According to TASK, an O vacancy with 2 N in place of 2 O beside it near the interface of amorphous Al2O3 on amorphous InGaZnO4 (0.7 Å into the amorphous InGaZnO4 from interface 2) (remark: one site in one model; the glass itself may hold the carrier; the defect moves or rebonds away from this site; includes a wider rearrangement of the stack; the same calculation in HSE06 missed its lab check) has a thermodynamic transition level ε(0/-2) relative to the valence band maximum of amorphous InGaZnO4 of 2.38 eV. At the HSE06-D3(BJ)//r²SCAN+rVV10 level, the reaction Mo(PhEt)2 → Mo(PhEt)* + PhEt (Mo(PhEt)2 = bis(ethylbenzene)molybdenum) at a full inhibitor layer of acetylacetone (enol) (bound by Hacac + NH2* → C5H7O2* + NH3; 3.4 per nm²), less one molecule per cell, on amorphous Si3N4 with 4.3×10¹⁴ cm⁻² NH2 and 4.3×10¹⁴ cm⁻² NH (1.16 nm² cell) (remark: not checked against measurements; crowded by its periodic images; from a constrained structure, not a true saddle; its edge-sharing tetrahedra may be unusually reactive; one patch of a glass that a learned potential made; the slab has a lower form; the true top may be higher) shows a reaction barrier from the adsorbed state of 3.57 eV. At the transition-state theory on rev-vdW-DF2//r²SCAN+rVV10 level, the reaction Ru(EtCp)2 → Ru(EtCp)* + EtCp* (Ru(EtCp)2 = bis(ethylcyclopentadienyl)ruthenium) on m-ZrO2(-111) hydroxylated with 4.5 bridging OH nm⁻² (1.33 nm² cell, gas at 10 Pa) (remark: this method missed its lab check on sticking probabilities; the product can fall back, so it assumes a further step that takes 1 s; the saddle may be that of another motion; with estimated vibrations) shows a log10 of the net turnover frequency in s⁻¹ at 150 °C, neglecting competing reactions of -28.6, a log10 of the net turnover frequency in s⁻¹ at 250 °C, neglecting competing reactions of -26.0, a log10 of the net turnover frequency in s⁻¹ at 350 °C, neglecting competing reactions of -24.2 and a log10 of the net turnover frequency in s⁻¹ at 450 °C, neglecting competing reactions of -22.9. At the r²SCAN+rVV10 with PBEsol's Born charges and ε∞ level, a periodic (111) heterostructure of alternating B1-phase MgO and BeO layers (2 and 1 cation planes in turn, stress-free, space group Pc, pseudocubic axes a ≤ b ≤ c, single domain at 0 K and fixed strain) (remark: not checked against measurements; the rock-salt cell is probably only metastable; the rock-salt cell is far from its ideal form; functionals give different space groups; r2SCAN+rVV10 misses the rise in permittivity seen in real (Be,Mg)O films) shows an out-of-plane dielectric constant between fields of ±1 MV/cm of 9.35, a polarization induced by 1 MV/cm (normal to the layers, in the stiffer sense) of 0.74 μC/cm², an energy density stored at 1 MV/cm (normal to the layers, in the stiffer sense) of 0.36 J/cm³, a polarization induced by 1 MV/cm (normal to the layers, in the softer sense) of 0.74 μC/cm² and an energy density stored at 1 MV/cm (normal to the layers, in the softer sense) of 0.38 J/cm³. At the RPBE on r²SCAN geometries level, vacancy-mediated migration of Si in ZrN (Fm-3m) (on Zr's site, paired with a vacancy of Zr) (remark: not checked against measurements; activation energies built on it missed their lab check) shows a barrier to long-range 3D migration of 3.70 eV and a highest saddle-point energy for solute jumps, relative to the most stable solute–vacancy pair of 1.13 eV. According to r²SCAN-D4//ωB97X-D3(BJ), the gas-phase dissociative ionization e⁻ + SiF2 → SiF⁺ + F + 2 e⁻ (remark: not checked against measurements) has a reaction threshold energy from thermochemistry at 0 K of 14.08 eV. According to DD-RSH-CAM, an interstitial Co atom (Co_i) in zinc blende BP (F-43m) (remark: this charge state isn't settled) has a minimum Co–B interatomic distance in charge state +1 of 2.04 angstrom. At the r²SCAN+rVV10//rev-vdW-DF2 level, Ta(CH3)F4* → TaF4* + CH3* on Al-terminated Al3Ta(110) (remark: the same calculation in rev-vdW-DF2 missed its lab check) shows an E_TS − E_IS, with the adsorbed reactant as initial state of 0.37 eV. According to HSE06+rVV10 on r²SCAN+rVV10 geometries, one Au atom on a free-standing 1H-MoSe2 monolayer with an Se tetravacancy, two adjacent sites vacant in both the top and bottom faces (remark: the same calculation in r2SCAN+rVV10 missed its lab check) has an E_ads at the most favorable site, referenced to the isolated atom, positive for binding of 3.23 eV, an E_TS (through-sheet penetration, free atom = 0) of -0.92 eV, a lowest-energy-site energy with respect to an adatom on the pristine monolayer of -2.35 eV and an E_TS for penetration vs. adatom on the pristine sheet of -0.04 eV. At the HSE06-D3(BJ)//r²SCAN+rVV10 level, the reaction Sc* + PMe3(g) → Sc(PMe3)* at a top Sc atom (originally bonded to 5 F) on ScF3(100) at its fivefold site (1.62 nm² cell) (remark: not checked against measurements) shows a reaction energy of ligand uptake of -1.78 eV. At the r²SCAN+rVV10 level, the ligand transfer F* + AlCl(CH3)2 → Cl* + AlF(CH3)2, which hands Cl to the added Al atom (originally bonded to 5 F) on alpha-AlF3 (01-12) slab with one surplus AlF3 formula unit on the surface (1.92 nm² cell) shows a r(Cl–Al) for the newly formed bond, product of 2.06 angstrom. At the HSE06 level, nitrogen substituting for oxygen in amorphous indium gallium oxide with In:Ga = 1:1 (mean over sites) (remark: a learned potential made the glass; not checked against measurements, and a related check on crystals missed; a single hole may be bound too weakly) shows an effective U parameter (correlation energy) of -0.24 eV. According to r²SCAN+rVV10, a free-standing (010) film of 6 cation layers cut from polar orthorhombic (Pca21) HfO2 (polar axis c, with 2 × (O replaced by NH) on each face per 26 Å² cell) (remark: not checked against measurements) has an average bond distance in metal layer 1 counting inward from the surface (mean of top and bottom) of 2.089 angstrom, an average bond distance in metal layer 2 counting inward from the surface (mean of top and bottom) of 2.121 angstrom and an average bond distance in metal layer 3 counting inward from the surface (mean of top and bottom) of 2.128 angstrom. According to HSE06 on r²SCAN geometries, a Zn atom (neighbours O at 1.93, 1.99, 2.00 and 2.24 Å; H at 1.70 Å; nearest metal Zn at 2.78 Å; 1.7 Å from the defect) at interstitial H (charge 0; as H on metal; nearest metals Zn at 1.7 Å, Zn at 1.7 Å, Zn at 2.6 Å, Zn at 3.3 Å and Ga at 3.4 Å) in amorphous indium gallium zinc oxide with an atomic ratio of In:Ga:Zn = 1:3:6 (remark: a learned potential made the glass; the structure isn't a minimum in HSE06; this form is never the stable one in HSE06) has a s-projected atomic spin population (PAW sphere) of -0.015 electrons, a n_p↑ − n_p↓ within the atomic PAW sphere of -0.010 electrons and a d-orbital spin population in the atom's PAW sphere of 0.070 electrons. According to r²SCAN ΔSCF on r²SCAN+rVV10 geometries, a Si atom (in C6H16NSi; bonded to 2 H and N, and to O of the surface) of reacted SiH3(NiPr2) (split into C6H16NSi (on O) and H (on Mo)) on O-covered Mo(110) (0.50 ML, threefold sites, 2×1) (coverage 0.89 per nm²) (remark: its lab check passed, but had no case like this; other products may be lower) has a Si 2p3/2 core-level binding energy (CLBE, Fermi-level reference, aligned to one measured peak) of 101.28 eV. According to r²SCAN+rVV10, planar-constrained hexagonal h-GaN with 8.33% of the cations replaced by Sr and 8.33% by Ti (stress-free, one quasi-random Ga40Sr4Ti4N48 cell) (remark: the same calculation in HSE06 missed its lab check) has a calculated electronic band gap (counting any defect levels) of 1.6 eV.